Within r2SCAN, rhombohedral B₂PSb [R3m] is found to have a Debye temperature from elastic constants of 646.5 K.
monoclinic K₂TlInI₄ [P2/m] was studied in PBEsol, where its Debye temperature from elastic constants equals 113.4 K.
Within SevenNet-l3i5 (machine-learned potential), HfZrTiMnAl3 [P3m1] is found to have a Debye temperature from elastic constants of 352.1 K.
rhombohedral Ca₄P₂HI [R3̄m] was studied in PBEsol, where its Debye temperature from elastic constants equals 294.7 K.
Within MACE-MPA-0 (machine-learned potential), KNaTiWN4 [I-4] is found to have a Debye temperature from elastic constants of 292.0 K.
Within PBEsol, tetragonal Fr₂AgScBr₂Cl₄ [I4/mmm] is found to have a Debye temperature from elastic constants of 157.0 K.
Within AM05, trigonal Ba₃S₂Te [P3̄m1] is found to have a Debye temperature from elastic constants of 217.0 K.
monoclinic Ca₂N₂Se [C2/c] was studied in PET-MAD-S 1.6 (machine-learned potential), where its Debye temperature from elastic constants equals 366.4 K.